DFT results

Crystal & Space group & Case & Theory & Remark & Result \\
\hline
Bi$_{4}$Ta$_{2}$O$_{11}$ & P$\bar{1}$, #2 & Ti dopant on a Ta site, 2i site at (0.42, 0.7, 0.69), under the growth conditions most favorable for the defect & r2SCAN with HSE06 band edges & - & formation energy (charge -1, Fermi level at VBM) 1.98 eV; formation energy (charge -2, Fermi level at VBM) 5.55 eV \\
KTbS$_{2}$ & R$\bar{3}$m, #166 & K-site vacancy, at the chemical potential limit most favorable to the defect & r2SCAN+rVV10 with HSE06 band edges & further charges may be stable & formation energy (charge +1, Fermi level at VBM) 1.17 eV; formation energy (charge 0, Fermi level at VBM) 1.47 eV; formation energy (charge -1, Fermi level at VBM) 1.83 eV \\
Pb(OH)I (lead hydroxyiodide) & Pnma, #62 & N dopant on an O site, chemical potentials set by the host's decomposition products & r2SCAN with HSE06 band edges & - & formation energy (charge +3, Fermi level at VBM) 2.34 eV; formation energy (charge +2, Fermi level at VBM) 1.77 eV; formation energy (charge +1, Fermi level at VBM) 2.46 eV; formation energy (charge 0, Fermi level at VBM) 3.20 eV; formation energy (charge -1, Fermi level at VBM) 4.10 eV \\
chalcopyrite BeSnP$_{2}$ & - & Sn-site vacancy, at the chemical potential limit most favorable to the defect & r2SCAN with HSE06 band edges & further charges may be stable & formation energy (charge +2, Fermi level at VBM) 1.81 eV; formation energy (charge +1, Fermi level at VBM) 1.83 eV; formation energy (charge 0, Fermi level at VBM) 2.19 eV; formation energy (charge -2, Fermi level at VBM) 6.20 eV; formation energy (charge -3, Fermi level at VBM) 7.74 eV \\